First-principles data

With HSE06@PBE, we obtain for silicon diselenide (SiSe2) (space group Ibam) a calculated band gap of 2.38 eV. Experiment gives SiSe2 (phase not stated) a band gap of 2.4 eV.
Calculations on Sn2PbSeTe2 (space group P-3m1) with HSE03 yield a calculated band gap of 0.34 eV.
With MS2, we obtain for fct PtCo a calculated band gap of 0.00 eV. Experiment gives PtCo (phase not stated) a band gap of 0 eV (metallic, no gap).
With r²SCAN, we obtain for AlGaMg3O6 (space group R3m) (uniaxial strain ∥ [0001]: +1.5%, transverse dimensions constant) a calculated band gap of 3.72 eV.